crystal  symmetry  system  method  remark  result
Cu3P  Pm-3m  -  PET-OMat-S (machine-learned potential)  doubtful: the cell is unstable against strain in DFT  elastic modulus C11 179.5 GPa; elastic modulus C12 8.59 GPa; elastic modulus C44 -3.11 GPa
CsOsBr6  R-3m  -  MACE-MPA-0 (machine-learned potential)  -  elastic modulus C11 11.44 GPa; elastic modulus C12 6.35 GPa; elastic modulus C13 2.93 GPa; elastic modulus C33 12.06 GPa; elastic modulus C44 -1.84 GPa
NaBrF  I4/mmm  -  SevenNet-0 (machine-learned potential)  -  elastic modulus C11 47.74 GPa; elastic modulus C12 8.51 GPa; elastic modulus C13 16.00 GPa; elastic modulus C33 63.59 GPa; elastic modulus C44 -4.74 GPa
Ti2CoPtSi2  R3m  using the Ti2CoNiSi2 cell parameters  SevenNet-0 (machine-learned potential)  doubtful: it relaxed to a cell whose proportions differ from the given one's by over 8%  elastic modulus C11 266.0 GPa; elastic modulus C12 179.6 GPa; elastic modulus C13 206.1 GPa; elastic modulus C33 232.1 GPa; elastic modulus C44 -220.5 GPa
MnCu4Al5  P4/mmm  -  SevenNet-0 (machine-learned potential)  -  elastic modulus C11 94.39 GPa; elastic modulus C12 107.9 GPa; elastic modulus C13 109.5 GPa; elastic modulus C33 166.1 GPa; elastic modulus C44 47.31 GPa
UCr2  Fd-3m  -  PET-OMat-S (machine-learned potential)  doubtful: the cell is unstable against strain in DFT  elastic modulus C11 138.3 GPa; elastic modulus C12 168.8 GPa; elastic modulus C44 -56.85 GPa
GaScO3  R3m  using the GaAlO3 cell parameters  MACE-MPA-0 (machine-learned potential)  -  elastic modulus C11 320.8 GPa; elastic modulus C12 309.9 GPa; elastic modulus C13 271.5 GPa; elastic modulus C33 453.3 GPa; elastic modulus C44 -38.91 GPa
In2TiF6  P-3m1  -  PBEsol  doubtful: the cell is unstable against strain in DFT  elastic modulus C11 26.94 GPa; elastic modulus C12 34.61 GPa; elastic modulus C13 16.28 GPa; elastic modulus C33 35.83 GPa; elastic modulus C44 11.48 GPa
Ba2Ag3Se2Te2  I4/mmm  -  PET-MAD-S 1.6 (machine-learned potential)  -  elastic modulus C11 69.04 GPa; elastic modulus C12 22.30 GPa; elastic modulus C13 14.29 GPa; elastic modulus C33 44.16 GPa; elastic modulus C44 -13.16 GPa
AuPd2CuSn2  P3m1  -  PET-OMat-S (machine-learned potential)  -  elastic modulus C11 145.3 GPa; elastic modulus C12 101.7 GPa; elastic modulus C13 80.79 GPa; elastic modulus C33 137.5 GPa; elastic modulus C44 0.34 GPa
NaCl3  R-3m  -  r²SCAN  -  elastic modulus C11 14.79 GPa; elastic modulus C12 10.77 GPa; elastic modulus C13 16.98 GPa; elastic modulus C33 69.49 GPa; elastic modulus C44 -0.64 GPa
LiHg2TlSe4  I-42m  -  SevenNet-0+D3(BJ) (machine-learned potential)  -  elastic modulus C11 19.27 GPa; elastic modulus C12 58.03 GPa; elastic modulus C13 36.93 GPa; elastic modulus C33 51.34 GPa; elastic modulus C44 9.03 GPa
Na2I3BrF2  I4mm  -  PET-MAD-S 1.6 (machine-learned potential)  -  elastic modulus C11 21.16 GPa; elastic modulus C12 22.18 GPa; elastic modulus C13 7.70 GPa; elastic modulus C33 39.48 GPa; elastic modulus C44 6.57 GPa
FeO4  I-42m  -  LDA+U  -  elastic modulus C11 56.76 GPa; elastic modulus C12 7.79 GPa; elastic modulus C13 20.79 GPa; elastic modulus C33 62.30 GPa; elastic modulus C44 11.19 GPa
Au3CoSn3  R-3  -  PET-OMat-S (machine-learned potential)  -  elastic modulus C11 58.16 GPa; elastic modulus C12 108.4 GPa; elastic modulus C13 58.93 GPa; elastic modulus C33 109.5 GPa; elastic modulus C44 9.05 GPa
Ta4Ti3  P6/mmm  -  HSE06  doubtful: the cell is unstable against strain in DFT  elastic modulus C11 251.2 GPa; elastic modulus C12 109.0 GPa; elastic modulus C13 117.0 GPa; elastic modulus C33 334.4 GPa; elastic modulus C44 -143.7 GPa
PtZn7  Fm-3m  -  SevenNet-0 (machine-learned potential)  -  elastic modulus C11 120.8 GPa; elastic modulus C12 94.25 GPa; elastic modulus C44 -4.07 GPa
CsRb2MnO4  I-4  -  PET-OMat-S (machine-learned potential)  -  elastic modulus C11 39.93 GPa; elastic modulus C12 20.39 GPa; elastic modulus C13 25.94 GPa; elastic modulus C33 39.52 GPa; elastic modulus C44 -3.86 GPa
AgHf2N3  P-3m1  -  LDA  doubtful: the cell is unstable against strain in DFT  elastic modulus C11 402.0 GPa; elastic modulus C12 165.9 GPa; elastic modulus C13 116.1 GPa; elastic modulus C33 227.9 GPa; elastic modulus C44 -50.48 GPa
AgBSe2  I-42d  -  PBEsol  doubtful: the cell is unstable against strain in DFT  elastic modulus C11 125.7 GPa; elastic modulus C12 75.40 GPa; elastic modulus C13 71.83 GPa; elastic modulus C33 90.27 GPa; elastic modulus C44 -21.76 GPa
Mn4GaPb3  R3  -  SevenNet-l3i5 (machine-learned potential)  -  elastic modulus C11 28.04 GPa; elastic modulus C12 91.14 GPa; elastic modulus C13 32.66 GPa; elastic modulus C33 101.7 GPa; elastic modulus C44 4.73 GPa
KP6  Pm-3m  -  PBEsol  -  elastic modulus C11 21.69 GPa; elastic modulus C12 24.49 GPa; elastic modulus C44 -1.06 GPa
Cs2AuRhCl6  Fm-3m  -  PET-OMat-S (machine-learned potential)  -  elastic modulus C11 7.52 GPa; elastic modulus C12 42.95 GPa; elastic modulus C44 11.35 GPa
CoPtAl6  P-6m2  -  MACE-MPA-0 (machine-learned potential)  -  elastic modulus C11 153.2 GPa; elastic modulus C12 174.9 GPa; elastic modulus C13 60.30 GPa; elastic modulus C33 284.3 GPa; elastic modulus C44 33.25 GPa